DFT results

Sr2TiPbO6 in R-3
functional: SevenNet-0 (machine-learned potential)
minimum optical phonon frequency ω$_{min}$ at the Γ point (imaginary modes negative): -31.76 cm^-1

Y2Si2O7 in Fd-3m
functional: DFT-PBEsol
minimum optical phonon frequency ω$_{min}$ at the Γ point (imaginary modes negative): 74.87 cm^-1

Pd$_4$In$_2$SnSb in Pm
functional: MACE-MPA-0 (machine-learned potential)
remark: doubtful: it relaxed to a cell whose proportions differ from the given one's by over 8%
minimum optical phonon frequency ω$_{min}$ at the Γ point (imaginary modes negative): 60.65 cm^-1

V3NbCo2 in P4/mmm
functional: DFT-r2SCAN
remark: doubtful
minimum optical phonon frequency ω$_{min}$ at the Γ point (imaginary modes negative): 124.7 cm^-1

Cs$_2$Eu$_2$PAs in P4mm
functional: MACE-MPA-0 (machine-learned potential)
minimum optical phonon frequency ω$_{min}$ at the Γ point (imaginary modes negative): 37.47 cm^-1

W$_2$Mo$_5$Co in Pmmm
functional: PET-OMat-S (machine-learned potential)
minimum optical phonon frequency ω$_{min}$ at the Γ point (imaginary modes negative): 83.04 cm^-1

MnCu2 in Immm
functional: DFT-PBEsol
minimum optical phonon frequency ω$_{min}$ at the Γ point (imaginary modes negative): 185.2 cm^-1

rutile MgF$_2$ in P4$_2$/mnm, -2% (001) biaxial strain
functional: DFT-PBEsol
minimum optical phonon frequency ω$_{min}$ at the Γ point (imaginary modes negative): 67.18 cm^-1

GdBi$_2$O$_4$Cl in P4/mmm
functional: DFT-HSE06
minimum optical phonon frequency ω$_{min}$ at the Γ point (imaginary modes negative): 55.96 cm^-1

TaTe$_3$Se in Ama2
functional: DFT-HSE06
minimum optical phonon frequency ω$_{min}$ at the Γ point (imaginary modes negative): 69.36 cm^-1

Zn3SeTe2 in I-4m2
functional: Stillinger-Weber (force field)
minimum optical phonon frequency ω$_{min}$ at the Γ point (imaginary modes negative): 74.02 cm^-1

IrSnTe$_4$ in P2/m
functional: HSE06+D3(BJ)
minimum optical phonon frequency ω$_{min}$ at the Γ point (imaginary modes negative): 79.17 cm^-1

NbSn$_3$SSe$_7$ in P3m1
functional: rVV10
minimum optical phonon frequency ω$_{min}$ at the Γ point (imaginary modes negative): 16.49 cm^-1

CaMg$_2$Pt in Cmcm
functional: SevenNet-l3i5 (machine-learned potential)
minimum optical phonon frequency ω$_{min}$ at the Γ point (imaginary modes negative): 49.66 cm^-1

In$_3$B$_2$As$_5$ in Imm2
functional: PET-OMAD-S (machine-learned potential)
minimum optical phonon frequency ω$_{min}$ at the Γ point (imaginary modes negative): 42.19 cm^-1

Ba$_2$SrCaS$_4$ in P2/m
functional: PET-MAD-S 1.6+D3(BJ) (machine-learned potential)
minimum optical phonon frequency ω$_{min}$ at the Γ point (imaginary modes negative): 73.48 cm^-1

ordered In$_{0.5}$Sc$_{0.5}$N in P$\bar{3}$m1
functional: DFT (LDA)
minimum optical phonon frequency ω$_{min}$ at the Γ point (imaginary modes negative): 114.7 cm^-1

full-Heusler VFe$_2$Al, -1% (001) biaxial strain
functional: PET-OMat-S (machine-learned potential)
minimum optical phonon frequency ω$_{min}$ at the Γ point (imaginary modes negative): 238.1 cm^-1

HfPtO$_4$ in I4$_1$md
functional: DFT-PBEsol
minimum optical phonon frequency ω$_{min}$ at the Γ point (imaginary modes negative): 86.20 cm^-1

Ti$_2$Au$_2$AlIn in P$\bar{4}$m2
functional: PET-OMat-S (machine-learned potential)
minimum optical phonon frequency ω$_{min}$ at the Γ point (imaginary modes negative): 84.94 cm^-1

MnPd$_2$ in Cmcm
functional: DFT-r2SCAN
remark: not the ground state
minimum optical phonon frequency ω$_{min}$ at the Γ point (imaginary modes negative): 35.12 cm^-1

Na$_2$MgSnSSe$_3$ in Cm
functional: DFT-PBEsol
minimum optical phonon frequency ω$_{min}$ at the Γ point (imaginary modes negative): 50.08 cm^-1

AcRuCoO$_6$ in P312
functional: PET-OMat-S (machine-learned potential)
minimum optical phonon frequency ω$_{min}$ at the Γ point (imaginary modes negative): 81.49 cm^-1

Mn$_6$ZnSn in Pm
functional: MACE-MPA-0 (machine-learned potential)
remark: doubtful
minimum optical phonon frequency ω$_{min}$ at the Γ point (imaginary modes negative): 62.12 cm^-1

Y$_2$RuCo$_3$ in R$\bar{3}$m
functional: PET-OMat-S (machine-learned potential)
minimum optical phonon frequency ω$_{min}$ at the Γ point (imaginary modes negative): 79.31 cm^-1

NpB$_{12}$ in Fm$\bar{3}$m
functional: DFT-PBEsol
minimum optical phonon frequency ω$_{min}$ at the Γ point (imaginary modes negative): 240.8 cm^-1

CaRh$_2$S$_6$ in P$\bar{3}$1m
functional: DFT-PBEsol
minimum optical phonon frequency ω$_{min}$ at the Γ point (imaginary modes negative): -104.5 cm^-1

AuBGeS$_4$ in I$\bar{4}$
functional: PET-MAD-S 1.6 (machine-learned potential)
minimum optical phonon frequency ω$_{min}$ at the Γ point (imaginary modes negative): 32.77 cm^-1

CoCuSb in F$\bar{4}$3m
functional: optPBE-vdW
minimum optical phonon frequency ω$_{min}$ at the Γ point (imaginary modes negative): 147.6 cm^-1

Ge6Se5Te in C2/m
functional: MACE-MPA-0 (machine-learned potential)
minimum optical phonon frequency ω$_{min}$ at the Γ point (imaginary modes negative): -45.93 cm^-1

Rb$_4$ZrTiBi$_4$ in I222
functional: PET-OMat-S (machine-learned potential)
minimum optical phonon frequency ω$_{min}$ at the Γ point (imaginary modes negative): 26.92 cm^-1

Cs$_2$NbVS$_4$ in P$\bar{6}$m2
functional: DFT-r2SCAN
minimum optical phonon frequency ω$_{min}$ at the Γ point (imaginary modes negative): 45.27 cm^-1